{"formula": "one adsorbed Au atom on an Cu(110) substrate", "xc": "transition-state theory on r²SCAN+rVV10", "remark": "this method missed its lab check on barriers; the prefactor is assumed, and may be tenfold off", "exchange rate per path with a surface atom at 25 °C [s⁻¹]": 1.3e+06, "exchange rate per path with a surface atom at 100 °C [s⁻¹]": 2.1e+07, "exchange rate per path with a surface atom at 250 °C [s⁻¹]": 5.2e+08, "exchange rate per path with a surface atom at 400 °C [s⁻¹]": 3.1e+09}